First-principles data

RbNaCuP [P2₁/m, #11] by r2SCAN -> volume 26.0 Å³ per atom
MgLaRh4 [F-43m], neutral Rh-on-La antisite, 24-atom cell by MS-PBEl -> density of states within about 0.4 eV of the Fermi level 0.911 states/eV per atom
Cs₂RuF₂IBr₃ [Fmm2, #42] by PBEsol -> largest spin moment on one atom 1.514 μB
GaAl4P2As3 [I-4m2], (100) surface, 7.9 Å film by GAM -> electron affinity 3.85 eV
Sn2GeSi2 [P1], neutral Si vacancy (site 3 of 4), 30-atom cell, from the pure elements by optB86b-vdW (remark: doubtful: it includes the strain energy of another functional's geometry) -> formation energy 1.79 eV
Y₃Ag₃Ga₈ [C2/m, #12], substitutional Ca impurity at the Y site (17-fold site), 1/6 substitution by r2SCAN -> substitution energy 0.29 eV
Ti₂CF₂ MXene, neutral F interstitial, 35-atom supercell, elemental reference states by r2SCAN (remark: doubtful: it includes the strain energy of another functional's geometry) -> formation energy -2.32 eV
Y₃NiGa₃Sn₂ [P6̄2m, #189], (101̄0) surface plane, thickness t = 6.2 Å by HSE03 (remark: doubtful) -> work function 3.61 eV
Pd₂Au₅Ag [Pbam, #55], substitutional Cd impurity at the Au site (site 1 of 3), 1/20 substitution by r2SCAN -> lattice constant a 5.756 Å, lattice constant b 11.51 Å, lattice constant c 4.066 Å, mean distance from the doped site to its 12 nearest neighbours 2.879 Å, change in volume per atom 0.310 %
Au₂Sn₃ [P6₃/mmc, #194], neutral Sn vacancy (4-fold site), periodic cell with 40 atoms by LAK -> density of states within about 0.4 eV of the Fermi level 0.378 states/eV per atom
K₂HfTaO₆ [Fm3̄m, #225], substitutional Ca impurity at the K site, 1/8 substitution by r2SCAN -> lattice constant a 8.122 Å, mean distance from the doped site to its 12 nearest neighbours 2.782 Å, change in volume per atom -0.703 %
CaSiO₃ [Cmcm, #63] by HSE06 -> density 4.139 g/cm³, mean distance to the nearest neighbour 1.913 Å, lattice constant a 2.779 Å, lattice constant b 9.816 Å, lattice constant c 6.833 Å, mean distance from Si to its 6 nearest neighbours 1.819 Å [measured: CaSiO3 (phase not stated): density = 2.92 g/cm³]